LDA on r2SCAN+rVV10 geometries gives an unsupported 8-cation-layer ZrO₂ (100) slab cleaved from the tetragonal P42/nmc phase (indexing cell 3.6 Å × 3.6 Å × 5.2 Å, HCl uptake of 1 per 37 Å² per side) (remark: not checked against measurements) a surface energy σ (mean of both faces, relative to the crystal and free HCl at 0 K) of 0.6 J/m², an energy measured from the monoclinic (P21/c) bulk and a reservoir of free HCl at 0 K of 229.9 meV per cation and an energy of the parent bulk crystal relative to the bulk monoclinic (P21/c) phase of 54.7 meV per cation.
rev-vdW-DF2 gives the (213) surface of tantalum trialuminide (Al₃Ta) (space group I4/mmm, no. 139) (outer planes as cut: Al/Al/Al/Ta at depths of 0.0/0.4/0.7/1.1 Å, axes: 3.8 × 3.8 × 8.6 Å) (remark: not checked against measurements) a surface energy σ (at mid-range chemical potentials) of 1.9 J/m², a surface energy σ (Al-poor limit) of 2.0 J/m² and a surface energy σ (Al-rich limit) of 1.8 J/m².